Calculated properties

PET-OMat-S (machine-learned potential) run on ordered In0.875Ga0.125As0.5Sb0.5 (Pm), point defect Se_As (site 4 of 4), sublattice concentration 1/8 finished: energy of substitution = -0.5 eV
r2SCAN run on YHg3 (P63/mmc), point defect Ag_Hg, sublattice concentration 1/18 finished: energy of substitution = 0.2 eV
PBEsol run on LaCo (R-3m), point defect Au_Co, sublattice concentration 1/14 finished: energy of substitution = -0.5 eV
PBEsol run on BaIrNiSi2 (I-4m2), point defect Co_Ni, sublattice concentration 1/5 finished: energy of substitution = -0.1 eV